## palladium tantalum oxide PdTa₂O₆ (P4̄2₁m, #113)
DFT (PBEsol) results
energy relative to the P42/mnm order: 13.12 meV/atom